Calculations on As2 Ba1 Cu6 [P4/mmm, #123] with optB86b-vdW yield a formation enthalpy of -0.3 eV per atom.

Calculations on Ga1 Ge3 Ni2 [P-4m2, #115] with r2SCAN yield a G of 42 GPa and an E-modulus of 112 GPa.

With r2SCAN, we obtain for 2H-barium cobaltate [P6_3/mmc, #194] (remark: the magnetic order is undecided) a total magnetic moment per atom of 0.2 Bohr magnetons per atom.

Calculations on Bi3 In1 S6 [P2_1/m, #11] with rev-vdW-DF2 yield a volume of 25 Å³ per atom.

With r2SCAN, we obtain for Ir3 Y5 [P6_3/mcm, #193] (remark: the crystal is unstable) an energy cost of releasing solid yttrium of 0.25 eV per Y atom.

With r2SCAN, we obtain for the (010) K1 Se3 Tl1 surface [Cmc2_1, #36] a surface energy γ of 0.2 J/m2.

Calculations on Cu1 Ga5 Rh6 [Cmmm, #65] with r2SCAN yield a total magnetic moment per atom of 0.0 Bohr magnetons per atom.

With r2SCAN, we obtain for C2 Ti1 V2 [R-3m, #166] a G of 139 GPa and an E-modulus of 349 GPa.